First-principles data

ruthenium metal (Ru) [P6₃/mmc, no. 194], ordered alloy with Cr substituting for 1 of 16 Ru atoms, neutral Ru₁₅Cr supercell, space group P-6m2, uniaxial tension along [0001], all other stress components relaxed by r2SCAN => total magnetization per 16-atom cell under 12.5% tensile strain 0.02 μB, total magnetization per 16-atom cell under 15% tensile strain -1.05 μB